DFT results

In the lab, FePd3 (Cu3Au type, Pm-3m) shows a saturation moment per atom of 1.06 μB (300 K). HSE06 predicts that FePd$_{3}$ in R$\bar{3}$m has a net magnetic moment of 1.1 μB per atom.
r2SCAN+SOC gives Zn$_{3}$CoN in P4/mmm a net magnetic moment of 0.2 μB per atom.
Measurements on unstrained Fe3O4 (inverse spinel, Fd-3m) find a saturation moment per atom of 0.586 μB (low temperature). PBEsol+SOC gives cubic Fe$_{3}$O$_{4}$ (uniaxial strain ∥ [001]: +3%) a net magnetic moment of 1.8 μB per atom.
PBEsol gives Ru$_{2}$Co$_{2}$Ni in P2/m ((001) biaxial strain, ε$_{∥}$ = -3%, ε$_{⊥}$ = 0) a net magnetic moment of 0.7 μB per atom.
mBEEF gives YFe$_{2}$GeSi in I4mm (remark: doubtful: it relaxed to a cell whose proportions differ from the given one's by over 8%) a net magnetic moment of 1.0 μB per atom.
r²SCAN predicts that TiVO$_{3}$ in R3c (remark: not the ground state) has a net magnetic moment of 0.6 μB per atom.
HSE06 predicts that MgRuO$_{4}$F in C2/m has a net magnetic moment of 0.1 μB per atom.
PBEsol predicts that AgMn$_{2}$InTe$_{4}$ in I$\bar{4}$2m ((001)-plane biaxial strain: +1.5%) has a net magnetic moment of 0.0 μB per atom.